First-principles data

CaMo4Au2 (space group R-3m) by r2SCAN meta-GGA -> volume per atom 18.7 Å³ per atom
rhombohedral BiAlO3 (space group R3c) by HSE06 hybrid DFT -> calculated direct band gap 4.08 eV
SiCO4 (space group I-4m2) by r2SCAN+rVV10 -> net magnetic moment μ 0.00 μB per atom
Pd3AgGe (space group P21/c) by r2SCAN meta-GGA -> heat of formation -0.34 eV atom⁻¹
Sr4CoFeN4 (space group C2/m) by r2SCAN meta-GGA -> volume per atom 19.7 Å³ per atom
Na2Cu3O4 (space group C2/m) by r2SCAN+U -> shear elastic modulus 35 GPa, modulus of elasticity 93 GPa
Nb2Mn2Si (space group C2/m) by r2SCAN meta-GGA -> B0 154 GPa
Na4(OCN)I3 (space group Pnma) by r2SCAN meta-GGA -> volume per atom 26.0 Å³ per atom
Ga2AlSbSe3 (space group Cm) by r2SCAN+rVV10 -> heat of formation -0.58 eV atom⁻¹
Ti2Mo2C3 (space group C2/m) by r2SCAN meta-GGA -> density 6.78 g/cc, energy relative to competing phases 35 meV per atom, cohesive energy per atom 6.83 eV atom⁻¹, electronic DOS g(EF) 0.35 per eV per atom
Ag2Ta2Se5 (space group P21/m) by r2SCAN+rVV10 -> volume per atom 22.3 Å³ per atom
Ca3TiO5 (space group Cc), no spin by r2SCAN meta-GGA -> heat of formation -3.29 eV atom⁻¹
Ni4Pd3Cu (space group R-3m) by r2SCAN meta-GGA -> shear elastic modulus 74 GPa, modulus of elasticity 194 GPa
Cu2Hg2SiSe5 (space group C2) by r2SCAN+rVV10 -> density 6.76 g/cc, energy relative to competing phases 16 meV per atom, cohesive energy per atom 3.11 eV atom⁻¹
Cu3Si2Bi3 (space group P1) by r2SCAN+rVV10 -> volume per atom 21.8 Å³ per atom
NiO (space group P63/mmc) by HSE06 hybrid DFT -> HSE06-calculated average altermagnetic (AM) splitting of opposite-spin bands 0.019 eV